Simulation summary

1. gallium nitride channel with an a-Sn0.6Si0.4O2 dielectric: dielectric-dependent PBE0 (remark: a learned potential made the glass) computed gate dielectric bandgap 4.785 eV
2. silicon channel with an a-B0.8Nb0.2O1.7 dielectric: dielectric-dependent PBE0 (remark: a learned potential made the glass; this method failed its lab check) computed gate dielectric bandgap 7.408 eV
3. germanium channel with an a-MgZrO3 dielectric: dielectric-dependent PBE0 (remark: a learned potential made the glass; this method failed its lab check) computed gate dielectric bandgap 5.963 eV
4. gallium nitride channel with an a-Nb0.7Si0.3O2.35 dielectric: dielectric-dependent PBE0 (remark: a learned potential made the glass) computed gate dielectric bandgap 5.714 eV
5. gallium nitride channel with an a-LaO1.29N0.14 dielectric: dielectric-dependent PBE0 (remark: a learned potential made the glass) computed gate dielectric bandgap 3.918 eV
6. InGaP2 channel with an a-Ta2O5 dielectric: dielectric-dependent PBE0 (remark: a learned potential made the glass; this method failed its lab check) computed gate dielectric bandgap 5.679 eV
7. 4H-SiC channel with an a-Ba2Nd2O5 dielectric: dielectric-dependent PBE0 (remark: a learned potential made the glass; 4f levels left out) computed gate dielectric bandgap 4.133 eV
8. 4H-SiC channel with an a-Ti0.7Ta0.3O1.56N0.39 dielectric: dielectric-dependent PBE0 (remark: a learned potential made the glass) computed gate dielectric bandgap 3.760 eV
9. amorphous Zr0.6Si0.4O2 on GaN: dielectric-dependent PBE0 (remark: a learned potential made the glass) computed gate dielectric bandgap 6.727 eV
10. silicon channel with an a-Ti0.7Ga0.3O1.85 dielectric: dielectric-dependent PBE0 (remark: a learned potential made the glass; this method failed its lab check) computed gate dielectric bandgap 5.020 eV
11. 3C-SiC channel with an a-Zr0.9Hf0.1O2 dielectric: dielectric-dependent PBE0 (remark: a learned potential made the glass; this method failed its lab check) computed gate dielectric bandgap 5.577 eV
12. amorphous Nd0.7Al0.3O1.5 on GaN: dielectric-dependent PBE0 (remark: a learned potential made the glass; 4f levels left out) computed gate dielectric bandgap 5.720 eV
13. ML molybdenum ditelluride channel with an a-CaO dielectric: dielectric-dependent PBE0 (remark: a learned potential made the glass; this method failed its lab check) computed gate dielectric bandgap 4.768 eV
14. ML tungsten diselenide channel with an a-AlO1.29N0.14 dielectric: dielectric-dependent PBE0 (remark: a learned potential made the glass; this method failed its lab check) computed gate dielectric bandgap 6.479 eV
15. amorphous LuTaO4 on Ge: dielectric-dependent PBE0 (remark: a learned potential made the glass; this method failed its lab check) computed gate dielectric bandgap 5.969 eV
16. amorphous La0.7Sc0.3O1.5 on InGaAs2: dielectric-dependent PBE0 (remark: a learned potential made the glass; this method failed its lab check) computed gate dielectric bandgap 5.173 eV